DFT results

* molybdenum (Mo) in Im-3m, Cu_Mo + C_i defect complex, cell with 108 lattice sites, defect–defect distance 2.10 Å, 4 bridging host atoms, C 5-fold coordinated to Mo: RPBE on rescaled r²SCAN geometries (remark: not checked against measurements; the interaction reaches far, so further shells and periodic images may matter) binding energy (positive for attraction) -0.111 eV